Q: What does r²SCAN+rVV10 give for TiSi$_{2}$ (010) [Fddd] deposited on rhombohedral Sb$_{2}$Te$_{3}$ (0001) (remark: this method failed a lab check: work of separation)?
A: The work of interfacial separation is 0.95 J/m².

Task: estimate the r²SCAN+rVV10 result for trigonal Te (10$\bar{1}$0) deposited on cubic Ge (100).
Answer: work of interfacial separation 0.78 J/m², minimum atom–atom distance between film and substrate 2.61 angstrom and interface dipole potential -0.14 eV

Task: estimate the r²SCAN+rVV10 result for rhombohedral Zr$_{3}$O (0001) deposited on cubic HfO$_{2}$ (111) (remark: this method failed a lab check: work of separation).
Answer: work of interfacial separation 2.40 J/m²

Task: estimate the r²SCAN+rVV10 result for orthorhombic AlGaN$_{2}$ (010) [wurtzite (10-10)] deposited on hexagonal MoTe$_{2}$ (0001).
Answer: work of interfacial separation 0.48 J/m², minimum atom–atom distance between film and substrate 3.35 angstrom and interface dipole potential 0.19 eV

Q: What does r²SCAN+rVV10 give for P63/mmc CrSb(0001) on P42/nmc HfO2(101) (remark: this method failed a lab check: work of separation)?
A: The work of interfacial separation is 1.28 J/m².

Task: estimate the r²SCAN+rVV10 result for cubic Ge (110) deposited on tetragonal CuInS$_{2}$ (110).
Answer: work of separation (WoS) 1.68 J/m², d$_{min}$ across the interface 2.33 angstrom and interface dipole energy 0.00 eV

Q: What does r²SCAN with HSE06 band edges give for the V$_{3}$Ir–GaN (0001) interface (remark: this method failed its lab check)?
A: The Schottky barrier height for electrons is 1.11 eV and the Schottky barrier height for holes is 2.04 eV.

Q: What does r²SCAN+rVV10 give for trigonal La$_{2}$O$_{3}$ (0001) deposited on cubic ZrN (100) (remark: an idealized interface; this method failed its lab check)?
A: The inverse interfacial capacitance density at fixed ionic positions is -0.9 m²/F and the clamped-ion EOT penalty is -0.3 angstrom.

Task: estimate the r²SCAN+rVV10 with HSE06 band edges result for orthorhombic MgTi$_{2}$O$_{5}$ (110) grown on orthorhombic YScO$_{3}$ (110).
Answer: valence band offset ΔE$_{v}$ (positive if lower in YScO$_{3}$) -0.56 eV and conduction band offset ΔE$_{c}$ (positive if lower in YScO$_{3}$) -2.41 eV

Q: What does r²SCAN give for H as an interstitial at the interface of C49-TiSi2(131) on Si(111) (1.3×10¹⁴ per cm²) (remark: an idealized interface; this method failed its lab check)?
A: The interface segregation energy E$_{seg}$ with respect to bulk Si is -1.65 eV, the interface segregation energy relative to bulk C49-TiSi$_{2}$ is -1.16 eV, the redistribution energy of the dopant from bulk Si into bulk C49-TiSi$_{2}$ is -0.48 eV and the Schottky barrier height change for electrons relative to the clean interface is -0.03 eV.

Q: What does r²SCAN+rVV10 give for I4/mmm Ba4Sb2O(001) on R-3m Cs2O(0001)?
A: The work of interfacial separation is 0.25 J/m², the minimum atom–atom distance between film and substrate is 3.92 angstrom and the interface dipole potential is 0.68 eV.

Q: What does r²SCAN give for a-HfSiO$_{4}$ with a crystalline IrMo metal gate, with 7 O/nm² at the interface (remark: a learned potential made the glass; this method failed its lab check)?
A: The WF_eff is 5.610 eV.

Q: What does r²SCAN+rVV10 with HSE06 band edges give for cubic SiC$_{2}$N$_{4}$ (100) grown on orthorhombic InI (010)?
A: The valence band offset ΔE$_{v}$ (positive if lower in InI) is -2.08 eV and the conduction band offset ΔE$_{c}$ (positive if lower in InI) is 2.07 eV.

Task: estimate the a dielectric-dependent hybrid with spin–orbit coupling result for BiYO$_{3}$/LaLuO$_{3}$, pseudomorphic on BiYO$_{3}$(001).
Answer: valence band offset ΔE$_{v}$ (positive if lower in LaLuO$_{3}$) 0.560 eV, calculated energy gap of BiYO$_{3}$ 3.640 eV and calculated energy gap of LaLuO$_{3}$ 6.497 eV

Q: What does r²SCAN+rVV10 give for Au (111) in contact with Mg-ended MgB$_{2}$ (0001) (aluminium diboride type)?
A: The interface spacing is 2.16 angstrom.

Q: What does r²SCAN+rVV10 give for hexagonal Ti$_{5}$Si$_{3}$ (10$\bar{1}$0) deposited on tetragonal Ba$_{4}$Sb$_{2}$O (001)?
A: The minimum atom–atom distance between film and substrate is 2.66 angstrom and the interface dipole potential is 1.41 eV.

Q: What does r²SCAN+rVV10 give for tetragonal Ti$_{5}$Te$_{4}$ (110) deposited on tetragonal CdSnAs$_{2}$ (110)?
A: The minimum atom–atom distance between film and substrate is 2.49 angstrom and the interface dipole potential is -1.27 eV.

Task: estimate the r²SCAN+rVV10 result for cubic Ti$_{3}$AlC (110) deposited on triclinic Te$_{3}$SeO$_{8}$ (001) (remark: this method failed a lab check: work of separation).
Answer: work of interfacial separation 6.39 J/m²

Q: What does r²SCAN+rVV10 give for I4/mcm Co2B(110) on Pnma TiSi(001)?
A: The work of interfacial separation is 3.96 J/m², the minimum atom–atom distance between film and substrate is 2.22 angstrom and the contact potential V$_{c}$ is 0.71 eV.

Task: estimate the r²SCAN+rVV10 with HSE06 band edges result for ML PdSe$_{2}$ supported on Sn (101) (remark: this method failed a lab check: a barrier's change between two contacts, against spectra).
Answer: Schottky barrier height for electrons 0.66 eV and Schottky barrier height for holes 1.585 eV

Task: estimate the r²SCAN+rVV10 result for Na(110) on Ni2Si(210) (Co2Si structure).
Answer: work of separation (WoS) 1.50 J/m², min(W$_{sep}$, 2γ_metal) 0.53 J/m², Young's contact angle 0 deg and interface spacing 2.15 angstrom

Task: estimate the r²SCAN with HSE06 band edges result for a-ZrO$_{2}$ with a crystalline HfMoC$_{2}$ metal gate (remark: a learned potential made the glass; doubtful).
Answer: Schottky barrier height for holes 3.822 eV

Q: What does r²SCAN with HSE06 band edges give for a-Al$_{2}$O$_{3}$ with a CdCr metal gate (remark: a learned potential made the glass; doubtful)?
A: The Schottky barrier height for holes is 4.438 eV.

Task: estimate the r²SCAN+rVV10 with HSE06 band edges result for cubic AlP (100) grown on orthorhombic BaSiO$_{3}$ (001).
Answer: valence band offset ΔE$_{v}$ (positive if lower in BaSiO$_{3}$) 3.05 eV and conduction band offset ΔE$_{c}$ (positive if lower in BaSiO$_{3}$) -1.15 eV

Q: What does r²SCAN with hybrid band edges give for an a-Al$_{0.9}$Zr$_{0.1}$O$_{1.33}$N$_{0.15}$/GaN gate stack (remark: a learned potential made the glass; this method failed a lab check: barrier for electrons)?
A: The conduction band offset (CBO, Al$_{0.9}$Zr$_{0.1}$O$_{1.33}$N$_{0.15}$ relative to GaN) is 2.28 eV.

Task: estimate the r²SCAN+rVV10 result for HfO$_{2}$ (210) [Pca2$_{1}$] deposited on cubic Al (111) (remark: this method missed its lab check).
Answer: out-of-plane electronic dielectric constant of the film 4.70

Q: What does r²SCAN+rVV10 with HSE06 band edges give for Sb(0001) on NaF(001) (rock salt structure)?
A: The Schottky barrier height for electrons is 4.59 eV.

Q: What does HSE06 give for cubic ZnSe (100) grown on tetragonal ZnSnAs$_{2}$ (100), coincidence cell 3 (remark: not checked against measurements)?
A: The valence band offset ΔE$_{v}$ (positive if lower in ZnSnAs$_{2}$) is -0.64 eV and the conduction band offset ΔE$_{c}$ (positive if lower in ZnSnAs$_{2}$) is 1.04 eV.

Q: What does r²SCAN+rVV10 with HSE06 band edges give for Co (0001) in contact with Sc$_{2}$O$_{3}$ (110) (bixbyite type)?
A: The Schottky barrier height for electrons is 2.32 eV.

Q: What does r²SCAN give for the Mo$_{3}$Si–ZnSe (110) interface?
A: The specific interfacial energy is 1.88 J/m².

Q: What does r²SCAN+rVV10 give for Fm-3m TaC(100) on R-3m Bi4Te3(01-15)?
A: The minimum atom–atom distance between film and substrate is 2.86 angstrom and the interface dipole potential is -0.59 eV.

Q: What does r²SCAN+rVV10 give for a bilayer with PtSeTe on top of WTeS?
A: The E$_{bind}$ is 16.30 meV/Å², the interlayer separation is 3.523 angstrom and the interface dipole energy is -0.157 eV.